DFT results

HISS run on baddeleyite-type hafnia, Te at the O position, on the O site with 3 Hf neighbours at a mean 2.08 Å, net spin 0 μB at charge 0 and 1 μB at charge -1 (remark: from an extrapolated curve; such values missed their lab check) finished: Franck–Condon energy EFC in final charge state -1, from the ground-state geometry of initial charge state 0 = 0.80 eV, Huang–Rhys factor in charge state -1, starting from the geometry of charge state 0 = 23